Simulation summary

compound; symmetry; case; functional; average electron effective mass [m0]
ordered In0.25Ga0.25Al0.5N; P3m1, #156; under biaxial strain of +2% in the (11-20) plane; DFT (PBE); 0.21
Ba2ZrHfO6; Fm-3m; -; DFT (r2SCAN); 0.51